First-principles data

DFT-r2SCAN predicts that InGaTe₅ (I-4, tetragonal) (remark: doubtful: it includes the strain energy of another functional's geometry) has a ΔEf of -0.30 eV per atom.

DFT (LDA) gives S substituting for Se (3-fold site) in Mo6TlSe8 (R-3) (1 in 16) a mean density of states in a window of roughly ±0.4 eV centred on EF of 0.528 states/eV per atom.

DFT-PBE gives ordered GaP₀.₂₅As₀.₅Sb₀.₂₅ (P-42m, tetragonal) a cell length a of 5.813 Å, a unit-cell edge length c of 5.797 Å, a density of 4.930 g/cc, a mean NN distance of 2.477 Å and a mean interatomic distance between gallium and its 4 nearest neighbouring atoms of 2.516 Å.

DFT-PBEsol gives LaMg₄Si₃ (P4/mmm, tetragonal) a cell length a of 4.413 Å and a unit-cell edge length c of 8.626 Å.